Computed values

Na3PTe4 (I-43m) | PBEsol | shear modulus (Hill average) 6.35 GPa | Young's modulus (Hill average) 17.14 GPa | elastic constant C11 28.30 GPa | elastic constant C12 14.44 GPa | elastic constant C44 5.99 GPa | Poisson's ratio (Hill average) 0.350
wurtzite MgSe (P63mc), +0.75% biaxial strain in the (11-20) plane | BEEF-vdW | energy relative to the unstrained cell 0.658 meV/atom | mean in-plane stress, positive in tension 0.535 GPa
ordered TiSiTe0.5Se0.5 (P4mm) | PBEsol | density of states within about 0.2 eV of the Fermi level 0.206 states/eV per atom | shear modulus (Hill average) 62.95 GPa | Young's modulus (Hill average) 150.9 GPa | elastic constant C11 231.3 GPa | elastic constant C12 71.75 GPa | elastic constant C13 59.84 GPa
Zn4SnSb (P4/mmm) | HSE06 | elastic constant C11 51.19 GPa | elastic constant C12 74.02 GPa | elastic constant C13 42.19 GPa | elastic constant C33 61.98 GPa | elastic constant C44 27.21 GPa
SrIn2SnO6 (R-3) | r²SCAN+D3(BJ) | energy of formation -2.14 eV per atom
Ta2W2Co (I4/mmm) | PBEsol (remark: not the ground state) | computed band gap 0.00 eV
Sc2S (P-3m1), uniaxially strained by +3.6% along [1-100] | r2SCAN | volume 21.2 Å³ per atom
Ir3Ga2Al (P4/mmm) | PBEsol | volume 13.6 Å³ per atom
CuGaSeS (Cc) | PBEsol | longitudinal speed of sound in a polycrystal 4.932 km/s | transverse speed of sound in a polycrystal 2.590 km/s | elastic Debye temperature 318.8 K
ZnTl2SnAs4 (I-42m) | MACE-MPA-0 (machine-learned potential) | volume 28.7 Å³ per atom
Ag2ZnGeSeTe3 (Cm) | PET-MAD-S 1.6 (machine-learned potential) | energy of formation -0.25 eV per atom
Rb4HClBr2 (P2/m) | SCAN+rVV10 (remark: doubtful) | hole mass (harmonic mean over directions) 4.646 m_e